Cu2Ti2O5 in P-1
functional: r2SCAN
cell volume per atom: 12 Å³ per atom